compound & functional & Hirshfeld stockholder charge on the first product's nickel atom [e] & newly formed F–H bond distance in product 2 [Å] & MBO(F–H) for the new bond in the second product & q(F) (Hirshfeld, second product) [e] \\
\hline
the gas-phase abstraction Ni(EtCp)2 + F → Ni(cyclo[C(CHCH3)CHCHCHCH])(EtCp) + HF & ωB97X-D3(BJ) & 0.18 & 0.93 & 0.97 & -0.22 \\